First-principles data

Compound & Case & Functional & Remark & Ru 3d5/2 binding energy (referenced to the Fermi level, calibrated to one measured line) [eV] & XPS chemical shift of Ru 3d5/2 from the substrate component [eV] \\
\hline
bare Ru(0001) & surface Ru atom (bonded to 9 Ru, and to Si of the adsorbate; level with the adsorbate-free surface's top heavy atom) beside the adsorbed product of the step SiH3(NiPr2) → SiH3* + NiPr2*, coverage 0.99 per nm² & PBEsol ΔSCF on r2SCAN+rVV10 geometries & its lab check passed, but had no case like this; the product may have lower forms & 279.61 & -0.38 \\